| crystal | space group | functional | result |
|---|---|---|---|
| orthorhombic Ga₂SnO₄ | Ama2 | r2SCAN | electrons per atom (filled shells, Ga 4s) 0.5; band centre from the valence band top (filled shells, Ga 4s) -6.37 eV; electrons per atom (filled shells, Ga 4p) 0.8; band centre from the valence band top (filled shells, Ga 4p) -4.08 eV; electrons per atom (filled shells, Sn 5s) 1.6; band centre from the valence band top (filled shells, Sn 5s) -3.51 eV |
| tetragonal Hf₄AlSn | I422 | r2SCAN | electrons per atom (filled shells, Sn 5p) 3.0; band centre from the Fermi level (filled shells, Sn 5p) -3.14 eV |
| tetragonal Zr₂V₂Rh | I4/mmm | r2SCAN | electrons per atom (filled shells, Zr 4d) 3.1; band centre from the Fermi level (filled shells, Zr 4d) -2.27 eV; electrons per atom (filled shells, V 3d) 3.9; band centre from the Fermi level (filled shells, V 3d) -1.52 eV; electrons per atom (filled shells, Rh 4d) 8.3; band centre from the Fermi level (filled shells, Rh 4d) -3.17 eV |
| monoclinic C₁₆H₈O₈Th | C2/c | r²SCAN+rVV10 | electrons per atom (filled shells, C 2p) 2.6; band centre from the valence band top (filled shells, C 2p) -4.33 eV; electrons per atom (filled shells, O 2p) 4.6; band centre from the valence band top (filled shells, O 2p) -2.98 eV |
| monoclinic Mg₈In₂Bi | C2/m | r2SCAN | electrons per atom (filled shells, Bi 6p) 4.5; band centre from the Fermi level (filled shells, Bi 6p) -3.32 eV |
| CsCl-type TiRu | - | r2SCAN | electrons per atom (filled shells, Ti 3d) 2.7; band centre from the Fermi level (filled shells, Ti 3d) -2.75 eV; electrons per atom (filled shells, Ru 4d) 7.4; band centre from the Fermi level (filled shells, Ru 4d) -3.03 eV |
| Cs2KSbBr6 | P21/c | r²SCAN+rVV10 | electrons per atom (filled shells, Sb 5p) 2.1; electrons per atom (filled shells, Br 4p) 5.6; band centre from the valence band top (filled shells, Br 4p) -1.62 eV |
| NaGd2CuS4 | Cmcm | r2SCAN | electrons per atom (filled shells, Gd 5d) 1.9; electrons per atom (filled shells, Gd 4f) 7.1; band centre from the valence band top (filled shells, Gd 4f) -4.75 eV; electrons per atom (filled shells, Cu 3d) 9.7; band centre from the valence band top (filled shells, Cu 3d) -1.81 eV; electrons per atom (filled shells, S 3p) 4.8 |
| cubic Rb₂AgIrCl₆ | Fm3̄m | r²SCAN+rVV10 | electrons per atom (filled shells, Rb 4p) 6.0; band centre from the valence band top (filled shells, Rb 4p) -9.90 eV; electrons per atom (filled shells, Ag 4d) 9.8; band centre from the valence band top (filled shells, Ag 4d) -2.89 eV; electrons per atom (filled shells, Ir 5d) 7.4; band centre from the valence band top (filled shells, Ir 5d) -2.04 eV |
| monoclinic NaY(CO₃)₂ | C2/c | r2SCAN | electrons per atom (filled shells, Y 4d) 1.2; band centre from the valence band top (filled shells, Y 4d) -4.17 eV; electrons per atom (filled shells, C 2p) 1.4; band centre from the valence band top (filled shells, C 2p) -6.06 eV; electrons per atom (filled shells, O 2p) 4.8; band centre from the valence band top (filled shells, O 2p) -3.20 eV |
| monoclinic Sr₃MgIn₃ | C2/m | r2SCAN | electrons per atom (filled shells, In 5s) 1.5; band centre from the Fermi level (filled shells, In 5s) -5.23 eV; electrons per atom (filled shells, In 5p) 3.1; band centre from the Fermi level (filled shells, In 5p) -1.27 eV |
| Zr5Ga2Si | I4/mcm | r2SCAN | electrons per atom (filled shells, Zr 4d) 3.0; band centre from the Fermi level (filled shells, Zr 4d) -1.58 eV; electrons per atom (filled shells, Ga 4s) 1.1; band centre from the Fermi level (filled shells, Ga 4s) -6.61 eV; electrons per atom (filled shells, Ga 4p) 2.4; band centre from the Fermi level (filled shells, Ga 4p) -2.17 eV |
| rhombohedral Na₄PaPu₃S₈ | R3̄m | r2SCAN | electrons per atom (filled shells, S 3p) 4.7; band centre from the Fermi level (filled shells, S 3p) -3.90 eV |
| monoclinic K₂BaZn₂O₄ | C2/m | r2SCAN | electrons per atom (filled shells, K 3p) 6.0; band centre from the valence band top (filled shells, K 3p) -12.84 eV; electrons per atom (filled shells, Ba 5p) 5.9; band centre from the valence band top (filled shells, Ba 5p) -10.67 eV; electrons per atom (filled shells, Zn 3d) 9.9; band centre from the valence band top (filled shells, Zn 3d) -5.02 eV |
| tetragonal La₂RhPt₃Ga₄ | P4̄m2 | r2SCAN | electrons per atom (filled shells, La 5d) 2.0; band centre from the Fermi level (filled shells, La 5d) -2.82 eV; electrons per atom (filled shells, La 4f) 0.2; band centre from the Fermi level (filled shells, La 4f) -2.01 eV; electrons per atom (filled shells, Rh 4d) 8.4; band centre from the Fermi level (filled shells, Rh 4d) -2.52 eV |
| DyBe13 | Fm-3c | r2SCAN | electrons per atom (filled shells, Dy 5d) 2.0; band centre from the Fermi level (filled shells, Dy 5d) -2.54 eV |
| hexagonal Hf₃Rh₂IrGa₃ | P6̄2m | r2SCAN | electrons per atom (filled shells, Ga 4s) 1.1; band centre from the Fermi level (filled shells, Ga 4s) -7.12 eV; electrons per atom (filled shells, Ga 4p) 2.4; band centre from the Fermi level (filled shells, Ga 4p) -3.21 eV |
| orthorhombic Ca₂Ni₅Sb₃ | Cmc2₁ | r2SCAN | electrons per atom (filled shells, Ni 3d) 9.0; band centre from the Fermi level (filled shells, Ni 3d) -1.77 eV; electrons per atom (filled shells, Sb 5s) 1.6; band centre from the Fermi level (filled shells, Sb 5s) -10.37 eV; electrons per atom (filled shells, Sb 5p) 4.1; band centre from the Fermi level (filled shells, Sb 5p) -3.87 eV |
| Ni(UO2)2(AsO4)2·12H2O | P-1 | r²SCAN+U+rVV10 | electrons per atom (filled shells, H 1s) 0.4; band centre from the valence band top (filled shells, H 1s) -6.69 eV; electrons per atom (filled shells, As 4s) 0.5; band centre from the valence band top (filled shells, As 4s) -8.61 eV; electrons per atom (filled shells, As 4p) 1.1; band centre from the valence band top (filled shells, As 4p) -5.03 eV |
| Pb2MnReO6 | I4mm | r²SCAN+U | electrons per atom (filled shells, Re 5d) 4.1; band centre from the valence band top (filled shells, Re 5d) -6.05 eV; electrons per atom (filled shells, O 2p) 4.9; band centre from the valence band top (filled shells, O 2p) -4.69 eV |
| orthorhombic Ba₂PO₃N | Pnma | r2SCAN | electrons per atom (filled shells, N 2p) 4.6; band centre from the valence band top (filled shells, N 2p) -1.32 eV |
| tetragonal Sr₂Mg₄Ga₃Al | P4̄m2 | r2SCAN | electrons per atom (filled shells, Ga 4s) 1.6; band centre from the Fermi level (filled shells, Ga 4s) -5.96 eV; electrons per atom (filled shells, Ga 4p) 3.3; band centre from the Fermi level (filled shells, Ga 4p) -1.59 eV; electrons per atom (filled shells, Al 3p) 2.8; band centre from the Fermi level (filled shells, Al 3p) -1.98 eV |
| rhombohedral ScHf₄C₃N₂ | R3̄m | r2SCAN | electrons per atom (filled shells, Sc 3d) 1.4; band centre from the Fermi level (filled shells, Sc 3d) -4.20 eV; electrons per atom (filled shells, Hf 5d) 2.6; band centre from the Fermi level (filled shells, Hf 5d) -4.13 eV; electrons per atom (filled shells, C 2p) 3.4; band centre from the Fermi level (filled shells, C 2p) -3.38 eV |
| ScZrCo | Cmc21 | r2SCAN | electrons per atom (filled shells, Sc 3d) 1.8; band centre from the Fermi level (filled shells, Sc 3d) -1.46 eV; electrons per atom (filled shells, Zr 4d) 3.3; band centre from the Fermi level (filled shells, Zr 4d) -1.87 eV; electrons per atom (filled shells, Co 3d) 7.9; band centre from the Fermi level (filled shells, Co 3d) -2.09 eV |
| triclinic C₄H₆ClLiO₆ | P1̄ | r²SCAN+rVV10 | electrons per atom (filled shells, Cl 3p) 1.4; band centre from the valence band top (filled shells, Cl 3p) -7.08 eV |
| rhombohedral Tb₂Fe₁₇N₃ | R3̄m | r2SCAN | electrons per atom (filled shells, Tb 5d) 2.2; band centre from the Fermi level (filled shells, Tb 5d) -2.71 eV; electrons per atom (filled shells, Fe 3d) 6.7; band centre from the Fermi level (filled shells, Fe 3d) -2.69 eV; electrons per atom (filled shells, N 2p) 4.3; band centre from the Fermi level (filled shells, N 2p) -5.54 eV |
| tetragonal LaSc₅Ir₄ | P4/mmm | r2SCAN | electrons per atom (filled shells, La 5d) 2.7; band centre from the Fermi level (filled shells, La 5d) -1.08 eV; electrons per atom (filled shells, La 4f) 0.1; band centre from the Fermi level (filled shells, La 4f) -0.65 eV; electrons per atom (filled shells, Sc 3d) 1.8; band centre from the Fermi level (filled shells, Sc 3d) -2.77 eV |
| monoclinic BaCa₂Si₂ | P2₁/m | r2SCAN | electrons per atom (filled shells, Ba 5p) 6.0; band centre from the Fermi level (filled shells, Ba 5p) -13.82 eV; electrons per atom (filled shells, Si 3p) 4.0; band centre from the Fermi level (filled shells, Si 3p) -1.33 eV |
| tetragonal Ba₂Zn₄Sn₃Ge | P4̄m2 | r2SCAN | electrons per atom (filled shells, Sn 5p) 3.8; band centre from the Fermi level (filled shells, Sn 5p) -2.41 eV; electrons per atom (filled shells, Ge 4s) 1.8; band centre from the Fermi level (filled shells, Ge 4s) -8.04 eV; electrons per atom (filled shells, Ge 4p) 3.4; band centre from the Fermi level (filled shells, Ge 4p) -2.58 eV |
| monoclinic W₂Ni₆Ru | C2/m | r2SCAN | electrons per atom (filled shells, W 5d) 5.0; band centre from the Fermi level (filled shells, W 5d) -3.63 eV; electrons per atom (filled shells, Ni 3d) 8.8; band centre from the Fermi level (filled shells, Ni 3d) -2.16 eV; electrons per atom (filled shells, Ru 4d) 7.4; band centre from the Fermi level (filled shells, Ru 4d) -3.46 eV |
| rhombohedral Ba₂CuGe | R3m | r²SCAN+rVV10 | electrons per atom (filled shells, Ba 5p) 6.0; band centre from the Fermi level (filled shells, Ba 5p) -14.18 eV; electrons per atom (filled shells, Cu 3d) 9.8; band centre from the Fermi level (filled shells, Cu 3d) -3.03 eV; electrons per atom (filled shells, Ge 4s) 1.7; band centre from the Fermi level (filled shells, Ge 4s) -8.07 eV |
| tetragonal CaRhAuGa₂ | P4/nmm | r2SCAN | electrons per atom (filled shells, Rh 4d) 8.5; band centre from the Fermi level (filled shells, Rh 4d) -2.51 eV; electrons per atom (filled shells, Au 5d) 9.6; band centre from the Fermi level (filled shells, Au 5d) -5.15 eV; electrons per atom (filled shells, Ga 4s) 1.3; band centre from the Fermi level (filled shells, Ga 4s) -6.74 eV |